We ran N12 on Heusler Co2MnGa [Fm-3m] (-2% biaxial strain in the (111) plane) and found that its DOS near EF (about ±0.2 eV) is 0.500 states/eV per atom, its ⟨vF⟩ is 1.824 10⁵ m/s, its spin polarization around the Fermi energy is 80.84 %, its max. atomic spin moment ms is 2.569 μB, its strain energy is 13.14 meV/atom and its average in-plane normal stress (+ tensile, − compressive) is -9.388 GPa. In experiments on unstrained Co2MnGa (L21, Fm-3m), the ordered moment is 3 μB (for Mn).
We ran r2SCAN+SOC on MgLaCuAu [R3m, no. 160] (lattice parameters set to MgLaPtAu values) and found that its DOS near EF (about ±0.2 eV) is 0.645 states/eV per atom and its ⟨vF⟩ is 4.794 10⁵ m/s.
When Cu₃Au₂Sn [C2/m, no. 12] (-3% equibiaxial strain in (010)) is calculated with WC, the DOS near EF (about ±0.2 eV) is 0.315 states/eV per atom.
When Lu₂RuNi₃ [R-3m, no. 166] (-3.6% equibiaxial strain in (10-10)) is calculated with hybrid DFT (HSE06), the DOS near EF (about ±0.2 eV) is 0.639 states/eV per atom, the strain energy is 26.83 meV/atom and the average in-plane normal stress (+ tensile, − compressive) is -8.396 GPa.
We ran rSCAN on Ti₂Si [I4/mcm, no. 140] and found that its DOS near EF (about ±0.2 eV) is 0.439 states/eV per atom.
We ran TM on La₂AlTe [P4/mmm, no. 123] (lattice parameters set to La₂GaTe values) and found that its DOS near EF (about ±0.2 eV) is 0.763 states/eV per atom and its ⟨vF⟩ is 3.237 10⁵ m/s.
When Hg4SSe2Te [Cmmm] is calculated with DFT-PBEsol, the DOS near EF (about ±0.2 eV) is 0.517 states/eV per atom, the G_VRH is 19.89 GPa, the aggregate Young's modulus Y (VRH) is 54.55 GPa, the ν_VRH is 0.371, the polycrystalline longitudinal sound velocity is 3.113 km s⁻¹ and the shear sound speed (polycrystalline) is 1.408 km s⁻¹.
We ran hybrid DFT (HSE06) on ZrTiPt [Imma, no. 74] and found that its DOS near EF (about ±0.2 eV) is 0.547 states/eV per atom.